DFT-HSE06 run on near-interface arsenic vacancy at the Al₂O₃/In₀.₅Ga₀.₅As(001) interface with cation termination, site bound to 2 Ga and 2 In in In₀.₅Ga₀.₅As, 4.8 Å from interface 2, where its lower cation-terminated (001) face meets Al₂O₃ (remark: one site in one model; one charge is only metastable; this method missed its lab check) finished: transition level above valence band of In0.5Ga0.5As (+3/+1) = -0.16 eV, transition level below conduction band of In0.5Ga0.5As (+3/+1) = 0.68 eV, transition level above valence band of amorphous Al2O3 (+3/+1) = 1.74 eV, transition level below conduction band of amorphous Al2O3 (+3/+1) = 3.69 eV, transition level above valence band of In0.5Ga0.5As (+2/+1) = -0.47 eV, transition level below conduction band of In0.5Ga0.5As (+2/+1) = 0.99 eV